Calculated properties

SnFe$_2$PbO$_6$ (Pmn2$_1$, #31) by SevenNet-l3i5 (machine-learned potential) (remark: not the ground state; without LO-TO splitting) → top optical phonon 621 cm-1
Al$_{11}$RuY (P$\bar{1}$, #2), neutral N interstitial defect, 26-atom supercell, referenced to the pure elements by PET-OMAD-S (machine-learned potential) → defect formation energy -1.83 eV
Sn5GeSe6 (C2/m), (010) surface, 6.2 Å film by HSE06 → work function 4.39 eV
Sc3HfPd4 (R-3m), W substituting for Hf, 1 in 4 by rev-vdW-DF2 → density of states within about 0.4 eV of the Fermi level 0.796 states/eV per atom
AlGa$_5$As$_3$Sb$_3$ (P3m1, #156) by PBEsol+D3 → calculated gap between filled and empty levels 0.000 eV
TaW3S4Se4 (Pm), Nb substituting for W (site 3 of 3), 1 in 6 by HSE06+D3(BJ) (remark: doubtful: it includes the strain energy of another functional's geometry) → substitution energy -0.81 eV
TiZn$_2$O$_4$ (P4$_3$22, #95), As incorporated on the Zn sublattice (6-fold site), 1 out of 8 by PBEsol (remark: doubtful) → substitution energy 2.56 eV
Zn$_3$Mg$_2$SSe$_4$(010) surface (Cm, #8), 8.1 Å thick film by HSE06 → calculated band gap 3.35 eV
CuI2O6 (P21/m) by r2SCAN+D3(BJ) → largest spin moment on one atom 0.701 μB
CaMg2AsSb (P3m1), (11-20) surface, 13.5 Å film by PBEsol → ionization energy 4.29 eV
Sc7Si2Te2 (Imm2) by r²SCAN → lattice constant a 3.995 Å, lattice constant b 13.82 Å, lattice constant c 8.820 Å
Ir$_3$Cr (Pm$\bar{3}$m, #221), Ru incorporated on the Cr sublattice, 1 out of 8 by MACE-MPA-0 (machine-learned potential) → substitution energy 0.88 eV
Pd9Al2Bi (P4/mmm, no. 123) by r²SCAN → lattice constant a 3.966 Å, lattice constant c 11.75 Å
Sb$_2$SSe$_2$ (R3m, #160) by PET-OMat-S+D3(BJ) (machine-learned potential) → bulk modulus 38 GPa
CuPt$_3$(11$\bar{2}$0) surface (R$\bar{3}$m, #166), 5.4 Å thick film by PBEsol → density of states within about 0.2 eV of the Fermi level 1.598 states/eV per atom
Zn3SSeTe (Imm2), (100) surface, 8.1 Å film by r²SCAN → ionization energy 5.54 eV
Pd$_3$Co$_3$Fe(100) surface (Imm2, #44), 5.3 Å thick film by PBEsol → net moment 1.37 μB/atom
Pd$_3$Rh(100) surface (I4/mmm, #139), 3.9 Å thick film by r²SCAN → calculated band gap 0.00 eV
SnVTiTaS$_8$ (P2/m, #10) by r²SCAN → density of states within about 0.4 eV of the Fermi level 0.235 states/eV per atom, spin polarisation near the Fermi level 64.27 %, largest spin moment on one atom 1.648 μB
Zn$_4$Ag$_3$Rh (P4/mmm, #123) by PET-MAD-S 1.6 (machine-learned potential) → shear modulus (Hill average) 35.27 GPa, Young's modulus (Hill average) 94.87 GPa, elastic constant C11 131.0 GPa, elastic constant C12 88.88 GPa, elastic constant C13 94.10 GPa, elastic constant C33 107.3 GPa
NiPd$_2$Te$_2$(010) surface (Ibam, #72), 22.5 Å thick film by BEEF-vdW → calculated band gap 0.00 eV
A15 Mo$_3$Si, La incorporated on the Mo sublattice, 1 out of 24 by PBEsol → density of states within about 0.4 eV of the Fermi level 0.517 states/eV per atom
Cu2ZnHg3B2Se8 (C2) by MACE-MPA-0 (machine-learned potential) → shear modulus (Hill average) 20.60 GPa, Young's modulus (Hill average) 55.37 GPa, highest zone-centre vibration of the computed cell 498.1 cm⁻¹, energy of mixing from CuHg2BSe4 and CuZn2BSe4 in the I-4 structure -0.589 meV/atom, Poisson's ratio (Hill average) 0.344, longitudinal speed of sound in a polycrystal 3.615 km/s
ZnCuRh$_2$Sc$_4$ (R$\bar{3}$m, #166) by r²SCAN → volume 17.1 Å³/atom